{"formula": "Hf(HCl)Cp2NCl adsorbed on Hf/N-terminated HfN(100)", "xc": "r²SCAN+rVV10//rev-vdW-DF2", "remark": "the same calculation in rev-vdW-DF2 missed its lab check; some starts fell apart, so it may be short-lived", "formation energy relative to Hf(s), CH₄(g), HCl(g), NH₃(g) and H₂(g) [eV]": 6.70}
{"formula": "hydroxylated (1̄11) surface of monoclinic HfO₂ with 2.3 terminal OH/nm² and 2.3 bridging OH/nm²", "case": "band of the bend of OH bonded to two Hf (the higher in wavenumber of 2 such; 2 modes per cell) at the reacting site before the step O-H* + SiH3(NSi2H6) → O-SiH3* + disilazane, 1.3 nm² cell", "xc": "rev-vdW-DF2", "remark": "such values missed their lab check in r2SCAN+rVV10", "mean harmonic wavenumber weighted by IR intensity [cm-1]": 1075}
{"formula": "a-InZnO (In:Zn = 1:2)", "case": "Zn atom (bonded to 4 O; 2.83 Å from the defect) at an O vacancy holding two H (charge +2; as one H on metal and a hydroxyl; the missing O was bonded to 1 In and 3 Zn; nearest metals Zn at 1.9 Å, Zn at 2.0 Å, In at 2.2 Å, Zn at 2.2 Å and Zn at 2.8 Å)", "xc": "r2SCAN meta-GGA", "remark": "not checked against measurements; a learned potential made the glass; without the cell's charged background, about 0.2 eV higher per unit of positive charge; with the core hole its sign may differ", "ΔE_B(Zn 1s, initial state) with respect to the pristine-film Zn average [eV]": 0.21, "initial-state chemical shift of the Zn 1s XPS binding energy from the same atom's defect-free value [eV]": -0.17}
{"formula": "carbon", "sg": "Fd3̄m, #227", "case": "sulfur at a substitutional site complexed with aluminum at a substitutional site, charge 0, spin 1/2, about Cs symmetry", "xc": "DD-PBE0 on HSE06 geometries", "net unpaired spin on all aluminum atoms combined [electrons]": 0.00, "net unpaired spin on all carbon atoms combined [electrons]": 0.68, "net unpaired spin on all sulfur atoms combined [electrons]": 0.32}
{"formula": "Ge(100)-(2×1), with one H on each dimer atom, after replacing 1.6 H per nm² by F", "case": "1.28 nm² cell", "xc": "r²SCAN+rVV10", "average Bader charge, before surface modification, on surface Ge atoms that receive 1 added F [e]": 0.31, "avg. Bader partial charge, surface Ge carrying 1 added F, after modification [e]": 0.66, "initial mean bond distance to back-bonded Ge neighbours, intact bonds, for surface Ge that takes up 1 added F [Å]": 2.463, "⟨d(Ge–Ge)⟩ of the intact back bonds after modification for surface Ge bonded to 1 of the added F atoms [Å]": 2.467}
{"formula": "bare Ir(111) surface", "case": "ordered monolayer of the thiol C11H22S (R-SH → RS* + ½ H2, R = undec-10-enyl), 4.49 molecules per nm², 2 per cell", "xc": "rev-vdW-DF2", "remark": "this kind of calculation missed its lab check; such tilts were far too large", "avg. tail tilt vs. surface normal [°]": 38.5}
{"formula": "initially bare 4H-SiC(112̄0) after adsorption of 11.2 Cl per nm²", "case": "removal of one surface atom as SiCl4(g), 1.07 nm² cell", "xc": "rev-vdW-DF2//r²SCAN+rVV10", "remark": "not checked against measurements; a rebuilt layer, which a real surface needn't reach; an upper bound", "E_removal (easiest site found, any ligands from the surface) [eV]": 1.84}
{"formula": "planar-constrained hexagonal h-AlN with 8.33% of the cations replaced by Ca and 8.33% by Hf", "case": "clamped to the wurtzite phase's (0001) plane at -2% biaxial strain, one quasi-random Al40Ca4Hf4N48 cell", "xc": "r2SCAN meta-GGA", "remark": "not checked against measurements", "unit-cell parameter a [Å]": 3.143, "c lattice parameter [Å]": 4.743}
{"formula": "HF attack on a TiF₃-OTi(OH)₃ cluster representing TiO₂ with Ti–O bond rupture in aqueous medium", "case": "3 further explicit waters, etchant at 1 mol/L, a path on which the metal first binds the new group", "xc": "ωB97M-V/SMD//B3LYP-D4", "remark": "this method missed its lab check; includes the metal's uptake of water; the metal may hold too few waters; forms with a further bridge, which can be much lower, were left out", "ΔG_RC relative to isolated reactants (T = 25 °C) [kJ mol⁻¹]": -37.3, "ΔG_TS1 referenced to the separate reactants (Ti–F bond making and H transfer, T = 25 °C) [kJ mol⁻¹]": -6.9, "free energy of intermediate 1 (bond not yet cleaved, new ligand other than water bound to the metal) at 25 °C with respect to the separated reactants [kJ mol⁻¹]": -78.0, "Gibbs energy ΔG of transition state 2 (transfer of hydrogen) relative to the infinitely separated reactants at 25 °C [kJ mol⁻¹]": -30.4, "ΔG(IM2) relative to isolated reactants (bond unbroken, new metal-bound group other than H₂O, T = 25 °C) [kJ mol⁻¹]": -56.3, "ΔG‡ for Ti-O bond cleavage via TS3 measured from the separated reactants at 25 °C [kJ mol⁻¹]": -23.4}
{"formula": "a-InGaO (In:Ga = 1:2)", "case": "O atom (neighbours Ga at 1.86 Å (which has 4 O), Ga at 1.96 Å (5 O), Ga at 2.17 Å (5 O), In at 2.28 Å (7 O)), defect-free, quenched sample 1, 1 eV broadening, energy scale calibrated to ZnO's measured peak", "xc": "r²SCAN with half a core hole", "remark": "not checked against measurements; a learned potential made the glass", "cross section at the 1st of 4 maxima in the O K-edge NEXAFS spectrum [Mb]": 1.08, "cross section at the 2nd of 4 maxima in the O K-edge NEXAFS [Mb]": 1.06, "O K-edge NEXAFS cross section at the 3rd of 4 maxima [Mb]": 1.00, "cross section at the 4th of 4 maxima in the O K-edge XANES [Mb]": 0.60}
{"formula": "bixbyite indium sesquioxide", "sg": "Ia3̄, #206", "case": "substitutional zinc impurity at the indium site complexed with a substitutional hafnium impurity at the indium site, charge +1, spin 1/2, on the In site with 6 O at a mean 2.19 Å and the In site with 6 O at a mean 2.19 Å, about C1 symmetry, nucleus: In with 6 O at 2.16 to 2.24 Å, 2.24 Å from the atom with the most spin", "xc": "HSE06 hybrid DFT", "remark": "a lower, rearranged state exists; the isotropic part lacks core polarization", "isotropic hyperfine coupling constant a_iso for ¹¹⁵In [MHz]": -72.7, "b(¹¹⁵In) (A∥ = a + 2b) [MHz]": -0.91}
{"formula": "a-InGaO (In:Ga = 3:1)", "case": "O atom (bonded to 3 In; 2.96 Å from the defect) at an O vacancy (charge +2; the missing O was bonded to 3 In and 1 Ga; nearest metals In at 2.1 Å, In at 2.2 Å, In at 2.6 Å, Ga at 2.6 Å and In at 3.6 Å)", "xc": "r2SCAN meta-GGA", "remark": "such values missed their lab check; a learned potential made the glass", "¹⁷O quadrupolar coupling constant C_Q [MHz]": 5.81, "asymmetry parameter of the nuclear quadrupole interaction": 0.60}
{"formula": "bismuth impurity at the CSL Σ9 (114)[11̄0] symmetric tilt boundary in fcc copper", "case": "substituting for Cu 0.6 Å from the boundary plane, one solute atom per 1.08 nm²", "xc": "r2SCAN meta-GGA", "remark": "this method missed its lab check", "E_seg vs. substitutional solute in bulk Cu (E_seg < 0: segregation favored) [eV]": -0.34}
{"formula": "silver (111) surface, bare before adsorption, with 4.6 × 10¹⁴ N atoms/cm² adsorbed", "case": "0.86 nm² cell", "xc": "RPBE//r²SCAN+rVV10", "remark": "a rebuilt layer, which a real surface needn't reach; r2SCAN+rVV10 missed its lab check on level shifts", "E_vac − E_F [eV]": 4.53, "Δφ vs. the unmodified surface [eV]": 0.26}
{"formula": "a shorted capacitor of tetragonal (P4mm) PbZr0.5Ti0.5O3 (001) between Ni-ended NiAl(001) electrodes", "case": "16 cation planes thick, ending in (Zr,Ti)O2 below and PbO above, ordered alloy, CsCl-type NiAl strained to fit the film, abrupt single-domain model, polarized away from the top interface", "xc": "RPBE on r²SCAN+rVV10 geometries", "remark": "not checked against measurements; carriers spilled into the film in r2SCAN+rVV10, so barriers and fields reflect a pinned band edge, not the interface", "electric field in the film perpendicular to the interfaces (positive in the polarisation direction) [MV/cm]": -5.3}
{"formula": "clean Ru(0001) surface", "case": "band of the antisymmetric Si-C stretch of CH3 bonded to Ru and Si (one mode per cell) at the reacting site after the step SiHMe3 → SiMe3* + H*, 1.0 nm² cell", "xc": "r²SCAN+rVV10", "remark": "such values missed their lab check in r2SCAN+rVV10; the product may have lower forms", "harmonic vibrational wavenumber ν̃ [cm-1]": 618, "ω_harm (D in place of H) [cm-1]": 580}